With PET-OMat-S (machine-learned potential), we obtain for AuMg3Zn2 in Amm2 a bulk modulus B of 60 GPa.
With PET-MAD-S 1.6+D3(BJ) (machine-learned potential), we obtain for Sr3Al2MoO9 in P-3m1 a bulk modulus B of 173 GPa.
Calculations on VNbMo4 in P-3m1 with HSEsol yield a bulk modulus B of 271 GPa.
With PBEsol+SOC, we obtain for LaAlBr6 in Fm-3m a bulk modulus B of 33 GPa.
With PBEsol, we obtain for La4YSi2O12 in Cm a bulk modulus B of 150 GPa.
With PBEsol, we obtain for SrMg2PtIn in I4mm a bulk modulus B of 50 GPa.
Calculations on Ga3Al2N4As in R3m with SevenNet-l3i5 (machine-learned potential) (remark: doubtful: it relaxed to a cell whose proportions differ from the given one's by over 8%) yield a bulk modulus B of 118 GPa.
Calculations on HgSnZn2Te4 in C2/m with PBEsol yield a bulk modulus B of 57 GPa.
With SevenNet-l3i5 (machine-learned potential), we obtain for VNi in P2/m a bulk modulus B of 217 GPa.
Calculations on GeGaAsSe in P3m1 with PET-OMAD-S+D3(BJ) (machine-learned potential) yield a bulk modulus B of 42 GPa.
Calculations on Ag2CuAsO4 in P1 with SevenNet-0 (machine-learned potential) yield a bulk modulus B of 61 GPa.
With PET-OMat-S (machine-learned potential), we obtain for MgYAuCu in F-43m a bulk modulus B of 76 GPa.
With HSE06, we obtain for Cu3Sn4 in C2/m a bulk modulus B of 73 GPa.
With HSE06, we obtain for ScZrZn in P4/nmm a bulk modulus B of 83 GPa.
With PBEsol, we obtain for YSc2Al6 in P6/mmm a bulk modulus B of 84 GPa.
Calculations on AgCdAlSe3 in Cm with PET-OMat-S (machine-learned potential) yield a bulk modulus B of 48 GPa.